DFT results

rVV10 gives the Sb$_\text{Te}$ defect (site 1 of 2) in trigonal Zr$_3$SSe$_3$Te$_2$ (space group P3m1) (1 in 8) a DOS within ~0.4 eV of E$_F$ of 0.301 states/eV per atom.
hybrid DFT (HSE06) predicts that the (001) surface of TaRh2 (space group I41/amd) (12.0 Å film) has a workfunction of 4.74 eV.
DFT (r2SCAN) predicts that the Vac$_\text{Ga}^{0}$ defect (9-fold site) in tetragonal CaCoGa$_6$ (space group P4/mmm) (32-atom cell, from the pure elements) has a defect formation energy of 1.56 eV.
PET-OMat-S (machine-learned potential) gives tetragonal BaPt$_4$B$_4$ (space group I4/m) an atomic volume of 14.4 Å³ per atom.
DFT (PBEsol) predicts that the Mo$_\text{Hf}$ defect (next to 3 C and 3 N) in trigonal Hf$_2$ZrC$_2$N (space group P3m1) (1 in 8) has a substitution energy of 2.78 eV.
DFT (PBEsol) predicts that orthorhombic Sc$_3$CP (space group Cmcm) has a bulk modulus K of 116 GPa.
DFT (r2SCAN) gives rhombohedral Sr$_2$PAt (space group R$\bar{3}$m) a cell length a of 4.560 Å, a unit-cell parameter c of 24.05 Å, a D$_{calc}$ of 4.788 g/cc, an average nearest-neighbor distance of 3.184 Å and an average distance d$_{avg}$ from P to the 6 nearest atoms of 3.037 Å.
r²SCAN+D3(BJ) predicts that the Ba$_\text{i}^{0}$ defect in trigonal BaRhBiO$_6$ (space group P312) (27-atom cell) has a computed widest DOS gap near the Fermi level E$_F$ of 0.786 eV and a computed energy gap between occupied and unoccupied states of 0.000 eV.
hybrid DFT (HSE06) predicts that Ta3MnRu2 (space group P4/mmm) has a DOS within ~0.2 eV of E$_F$ of 0.631 states/eV per atom.
DFT (PBEsol) predicts that Zr3CoNi2Al3 (space group P-62m) has an atomic volume of 15.5 Å³ per atom.
r²SCAN+SOC gives the Cs$_\text{Ba}$ defect in tetragonal BaSn$_2$Ge$_2$ (space group I4/mmm) (1 in 5) a substitution energy of 1.21 eV.
DFT (r2SCAN) gives orthorhombic LaCo$_2$Zn$_5$(010) (space group Immm) (3.6 Å film) an average nearest-neighbor distance of 2.476 Å, a slab thickness between the outermost nuclei of 2.534 Å and a minimum interatomic distance of 2.370 Å.
SG4 predicts that tetragonal ScNiCu (space group I4mm) has a DOS within ~0.4 eV of E$_F$ of 0.707 states/eV per atom.
MACE-MPA-0 (machine-learned potential) gives the Al$_\text{Pt}^{0}$ defect in orthorhombic Pt$_2$CuAl$_6$ (space group Immm) (36-atom cell, from the pure elements) a defect formation energy of 2.97 eV.
DFT (PBEsol) predicts that TaNbS4 (space group I41md) has a computed VBM–CBM gap of 0.00 eV.
DFT (r2SCAN) predicts that orthorhombic LaRh$_2$Pt$_3$ (space group Cmmm) has a θ$_D$ from elastic constants of 302.6 K.